First-principles data

Task: estimate the HSE result for BiCu4In3SbSn3 (Pm) (remark: doubtful: it includes the strain energy of another functional's geometry).
Answer: ΔH_mix relative to Cu4In3Sn3Sb2 (R3m) and Cu4In3Sn3Bi2 (R3m) -0.784 meV atom⁻¹